Calculated properties

Within LDA, Al1 Co1 O3 (Pm-3m) is found to have a mean density of states in a window of roughly ±0.2 eV centred on EF of 0.745 states/eV per atom, an electron spin polarization in an energy window around EF of -62.91 % and a maximum local spin moment of 0.883 Bohr magnetons. Within revPBE, NiAs (Fm-3m) is found to have a mean density of states in a window of roughly ±0.2 eV centred on EF of 0.683 states/eV per atom and an energy relative to the P63/mmc phase of 294.7 meV/atom. Ta3V (P2/m) was studied in r2SCAN+SOC, where its mean density of states in a window of roughly ±0.2 eV centred on EF equals 1.392 states/eV per atom. Within vdW-DF2, O4 Ti1 W1 (P-6m2) (cell parameters taken from WMoO4) (remark: doubtful) is found to have a mean density of states in a window of roughly ±0.2 eV centred on EF of 0.147 states/eV per atom. ordered Ba0.5Sr0.5Ga4 (C2/m) was studied in RPBE, where its mean density of states in a window of roughly ±0.2 eV centred on EF equals 0.270 states/eV per atom. Ga1 Sb1 Sr1 Zr1 (Amm2) (+2% strain applied along the [100] axis) was studied in r2SCAN+rVV10, where its mean density of states in a window of roughly ±0.2 eV centred on EF equals 0.544 states/eV per atom and its mean Fermi velocity ⟨vF⟩ equals 3.925 10⁵ m/s. Ge1 Pd1 Ru1 (P4/nmm) (under biaxial strain of +1.5% in the (001) plane) was studied in PBEsol, where its mean density of states in a window of roughly ±0.2 eV centred on EF equals 1.309 states/eV per atom and its maximum local spin moment equals 0.000 Bohr magnetons. Within LDA, rock-salt TiN (Fm-3m) is found to have a mean density of states in a window of roughly ±0.2 eV centred on EF of 0.422 states/eV per atom and a mean Fermi velocity ⟨vF⟩ of 7.059 10⁵ m/s. YCoS3 (Pm-3m) was studied in PBE, where its mean density of states in a window of roughly ±0.2 eV centred on EF equals 1.067 states/eV per atom. Within PBEsol, MgCd2CuS4 (P3m1) is found to have a mean density of states in a window of roughly ±0.2 eV centred on EF of 0.403 states/eV per atom. An ultrathin sheet of Mo1 Re1 Se4 (uniaxial strain εxx = +2.25%, x ∥ shortest lattice vector) was studied in optB88-vdW, where its mean density of states in a window of roughly ±0.2 eV centred on EF equals 0.573 states/eV per atom. Cr4AlPbC2 (P-6m2) (on the lattice of Cr4AlGeC2) was studied in LDA, where its mean density of states in a window of roughly ±0.2 eV centred on EF equals 0.842 states/eV per atom, its electron spin polarization in an energy window around EF equals -1.43 % and its maximum local spin moment equals 0.512 Bohr magnetons. N4 P1 Sc5 (C2/m) was studied in LDA (VWN), where its mean density of states in a window of roughly ±0.2 eV centred on EF equals 0.093 states/eV per atom. Pt1 Se4 V1 (P2/m) was studied in PBE+D3(BJ), where its mean density of states in a window of roughly ±0.2 eV centred on EF equals 0.500 states/eV per atom, its electron spin polarization in an energy window around EF equals 59.70 % and its maximum local spin moment equals 1.339 Bohr magnetons. Al2 Cu3 (R-3m) was studied in PBE, where its mean density of states in a window of roughly ±0.2 eV centred on EF equals 0.294 states/eV per atom. Within LDA, Rh (Fm-3m) is found to have a mean density of states in a window of roughly ±0.2 eV centred on EF of 1.260 states/eV per atom and a mean Fermi velocity ⟨vF⟩ of 6.258 10⁵ m/s. Co1 Ni1 Pt2 (P3m1) ((0001) biaxial strain, ε∥ = +3%, ε⊥ = 0) was studied in WC, where its mean density of states in a window of roughly ±0.2 eV centred on EF equals 1.218 states/eV per atom, its mean Fermi velocity ⟨vF⟩ equals 2.997 10⁵ m/s, its electron spin polarization in an energy window around EF equals -64.82 % and its maximum local spin moment equals 2.010 Bohr magnetons. LiPbAs (P42/mmc) was studied in PBE, where its mean density of states in a window of roughly ±0.2 eV centred on EF equals 0.220 states/eV per atom, its G_VRH equals 8.03 GPa, its Young's modulus (Voigt–Reuss–Hill average) equals 22.27 GPa, its second-order elastic constant C11 equals 59.01 GPa, its second-order elastic constant C12 equals 21.60 GPa and its second-order elastic constant C13 equals 25.15 GPa. Within WC, MoCu (P4/nmm) is found to have a mean density of states in a window of roughly ±0.2 eV centred on EF of 0.572 states/eV per atom and a mean Fermi velocity ⟨vF⟩ of 4.053 10⁵ m/s. Within PBEsol, Ru1 Sn2 (I4/mcm) is found to have a mean density of states in a window of roughly ±0.2 eV centred on EF of 0.659 states/eV per atom. Ag1 Co2 Cu2 (R3m) was studied in LDA, where its mean density of states in a window of roughly ±0.2 eV centred on EF equals 1.020 states/eV per atom, its electron spin polarization in an energy window around EF equals -69.17 % and its maximum local spin moment equals 1.737 Bohr magnetons. MoNiCuAl (Pmmm) (+1% biaxial strain in the (001) plane, other dimensions held) was studied in PBEsol, where its mean density of states in a window of roughly ±0.2 eV centred on EF equals 1.061 states/eV per atom, its mean Fermi velocity ⟨vF⟩ equals 2.496 10⁵ m/s, its strain-induced change in total energy equals 3.275 meV/atom and its average in-plane stress (tensile positive) equals 4.029 GPa. Cu2 Ta1 (Fd-3m) was studied in r2SCAN, where its mean density of states in a window of roughly ±0.2 eV centred on EF equals 1.796 states/eV per atom. Within r2SCAN+SOC, Ag1 In1 (C2/m) (under biaxial strain of -1.5% in the (001) plane) is found to have a mean density of states in a window of roughly ±0.2 eV centred on EF of 0.285 states/eV per atom, a mean Fermi velocity ⟨vF⟩ of 12.56 10⁵ m/s and an average in-plane stress (tensile positive) of -1.555 GPa. Within WC, an ultrathin sheet of Re1 S2 Se2 Ti1 is found to have a mean density of states in a window of roughly ±0.2 eV centred on EF of 0.333 states/eV per atom. Mo1 Nb1 S6 W1 (Cm) was studied in LDA, where its mean density of states in a window of roughly ±0.2 eV centred on EF equals 0.321 states/eV per atom. ordered Sn0.25Ge0.75 (P3m1) (under biaxial strain of +0.5% in the (11-20) plane) was studied in revPBE+D3(BJ), where its mean density of states in a window of roughly ±0.2 eV centred on EF equals 0.069 states/eV per atom. Within revTPSS, Ni1 Sb1 Se4 (P2/m) is found to have a mean density of states in a window of roughly ±0.2 eV centred on EF of 0.466 states/eV per atom. Pd5 Pt1 Si3 (Amm2) was studied in PBEsol, where its mean density of states in a window of roughly ±0.2 eV centred on EF equals 0.192 states/eV per atom. Within PBEsol, Co2 Ni1 Rh1 (Pmm2) (-2.4% strain applied along the [010] axis) is found to have a mean density of states in a window of roughly ±0.2 eV centred on EF of 1.027 states/eV per atom, an electron spin polarization in an energy window around EF of -34.98 % and a maximum local spin moment of 1.859 Bohr magnetons. Within PBE, Hf1 Mo1 N5 Nb2 Zr1 (Imm2) is found to have a mean density of states in a window of roughly ±0.2 eV centred on EF of 0.369 states/eV per atom. O3 V1 Y1 (Pm-3m) was studied in PBE, where its mean density of states in a window of roughly ±0.2 eV centred on EF equals 0.544 states/eV per atom and its electron spin polarization in an energy window around EF equals 22.93 %.